Calculated properties

Crystal	Case	Theory	Remark	Result
the aqueous reaction HF + Ga(OH)2(NHGaF2(H2O))(H2O) → Ga(OH)2(NH2)(H2O) + GaF3(H2O)	undissociated molecules at 1 mol/L in pure water, no explicit solvent	r²SCAN-D4/SMD//B3LYP-D4	checked against only a few measurements; the continuum hydrates HF too weakly	reaction Gibbs energy Δ_rG at 25 °C -34.3 kJ/mol
formation of SiH3(OH) and HfCl(OH)(OSiH3)2 from HCl and Hf(OH)(OSiH3)3 in aqueous solution	non-ionized species at 1 mol·L⁻¹ in pure water, solvent not modeled explicitly	LC-ωPBE-D3(BJ)/SMD//B3LYP-D4	checked against only a few measurements	reaction Gibbs energy Δ_rG at 25 °C -16.8 kJ/mol
formation of Ge(GeH3)3(ONH2) and H2 from NH2OH and GeH(GeH3)3 in aqueous solution	non-ionized species at 1 mol·L⁻¹ in pure water, solvent not modeled explicitly	PBE0-D3(BJ)/SMD//B3LYP-D4	checked against only a few measurements	reaction Gibbs energy Δ_rG at 25 °C 20.5 kJ/mol
formation of NH3 and AlCl2(OH)(H2O) from H2O and AlCl2(NH2)(H2O) in aqueous solution	non-ionized species at 1 mol·L⁻¹ in pure water, solvent not modeled explicitly	ωB97M-V/C-PCM//B3LYP-D4	checked against only a few measurements	reaction Gibbs energy Δ_rG at 25 °C 36.1 kJ/mol
aq. reaction forming AlCl(NH2)2(NH3) plus Al(NH2)3(NH3) from HCl plus Al(NH2)2(NH3)(NHAl(NH2)2(NH3))	non-ionized species at 1 mol·L⁻¹ in pure water, solvent not modeled explicitly	DLPNO-CCSD(T)/CBS//B3LYP-D4 plus ωB97M-V/SMD solvation	checked against only a few measurements	reaction Gibbs energy Δ_rG at 25 °C -102.6 kJ/mol
formation of SiH2(OH)(ONH2) and AsH3 from NH2OH and SiH2(OH)(AsH2) in aqueous solution	non-ionized species at 1 mol·L⁻¹ in pure water, solvent not modeled explicitly	ωB97M-V/C-PCM//B3LYP-D4	checked against only a few measurements	reaction Gibbs energy Δ_rG at 25 °C -73.0 kJ/mol
H2O2 + In(OH)2(OInCl2(H2O))(H2O) = InCl2(OOH)(H2O) + In(OH)3(H2O) (aqueous, left to right)	non-ionized species at 1 mol·L⁻¹ in pure water, solvent not modeled explicitly	PBE0-D3(BJ)/SMD//B3LYP-D4	checked against only a few measurements	reaction Gibbs energy Δ_rG at 25 °C 54.3 kJ/mol
formation of SiF4 and SiH3(PH2) from HF and SiF3(SiH2PH2) in aqueous solution	non-ionized species at 1 mol·L⁻¹ in pure water, solvent not modeled explicitly	r²SCAN-D4/SMD//B3LYP-D4	checked against only a few measurements; the continuum hydrates HF too weakly	reaction Gibbs energy Δ_rG at 25 °C -130.8 kJ/mol
the aqueous reaction H2O2 + Ge(OH)(OGeH3)3 → Ge(OH)(OOH)(OGeH3)2 + GeH3(OH)	undissociated molecules at 1 mol/L in pure water, no explicit solvent	r²SCAN-D4/SMD//B3LYP-D4	checked against only a few measurements	reaction Gibbs energy Δ_rG at 25 °C 11.0 kJ/mol
formation of H2O and Zn(OH)(OSeH)(H2O)2 from H2O2 and Zn(OH)(SeH)(H2O)2 in aqueous solution	non-ionized species at 1 mol·L⁻¹ in pure water, solvent not modeled explicitly	LC-ωPBE-D3(BJ)/SMD//B3LYP-D4	checked against only a few measurements	reaction Gibbs energy Δ_rG at 25 °C -150.1 kJ/mol
formation of SiH3(CH3) and SiF3(ONH2) from SiF3(CH2SiH3) and NH2OH in aqueous solution	non-ionized species at 1 mol·L⁻¹ in pure water, solvent not modeled explicitly	DLPNO-CCSD(T)/CBS//B3LYP-D4 plus ωB97M-V/SMD solvation	checked against only a few measurements	reaction Gibbs energy Δ_rG at 25 °C -67.3 kJ/mol
formation of NH3 and HfF4 from HF and HfF3(NH2) in aqueous solution	non-ionized species at 1 mol·L⁻¹ in pure water, solvent not modeled explicitly	LC-ωPBE-D3(BJ)/SMD//B3LYP-D4	checked against only a few measurements; the continuum hydrates HF too weakly	reaction Gibbs energy Δ_rG at 25 °C -116.7 kJ/mol
aqueous reaction H2O2 + H16GeO2Si9 (SMILES [OH][Ge]1([OH])[SiH]2[SiH2][SiH]3[SiH2][SiH]([SiH2]2)[SiH2][SiH]1[SiH2]3) → H2O + H16GeO3Si9 (SMILES [OH][Ge]1([OH])[O][SiH]2[SiH2][SiH]3[SiH2][SiH]([SiH2]2)[SiH2][SiH]1[SiH2]3)	non-ionized species at 1 mol·L⁻¹ in pure water, solvent not modeled explicitly	ωB97M-V/SMD//B3LYP-D4	checked against only a few measurements	reaction Gibbs energy Δ_rG at 25 °C -431.3 kJ/mol; electronic energy of reaction -445.1 kJ/mol
forward reaction of the aqueous equilibrium SiF3(Si(GeH3)(SiH3)2) + H2O ⇌ SiF3(OH) + SiH(GeH3)(SiH3)2	non-ionized species at 1 mol·L⁻¹ in pure water, solvent not modeled explicitly	LC-ωPBE-D3(BJ)/SMD//B3LYP-D4	checked against only a few measurements	reaction Gibbs energy Δ_rG at 25 °C -90.1 kJ/mol
formation of SiF(CH3)3 and H2 from SiH(CH3)3 and HF in aqueous solution	non-ionized species at 1 mol·L⁻¹ in pure water, solvent not modeled explicitly	DLPNO-CCSD(T)/CBS//B3LYP-D4 plus ωB97M-V/SMD solvation	checked against only a few measurements; the continuum hydrates HF too weakly	reaction Gibbs energy Δ_rG at 25 °C -119.8 kJ/mol
formation of H2O and Si(OH)(GeH3)(SiH3)(OGeH3) from H2O2 and Si(OH)(GeH3)2(SiH3) in aqueous solution	non-ionized species at 1 mol·L⁻¹ in pure water, solvent not modeled explicitly	ωB97M-V/C-PCM//B3LYP-D4	checked against only a few measurements	reaction Gibbs energy Δ_rG at 25 °C -442.2 kJ/mol